Formula  Case  Functional  Remark  Increase in s-electron count within the atomic sphere relative to the same atom without the defect
amorphous InGaZnO4 (a-InGaZnO4)  In atom (with a share of the trapped electrons; neighbours O at 2.09, 2.13, 2.18 and 2.42 Å; nearest metal Zn at 2.67 Å; 1.81 Å from the defect) at an O vacancy (charge 0; the missing O was bonded to 2 In, 1 Ga and 1 Zn; nearest metals In at 1.8 Å, Zn at 1.9 Å, Ga at 2.2 Å, In at 2.7 Å and Zn at 3.2 Å)  r2SCAN  a learned potential made the glass  0.14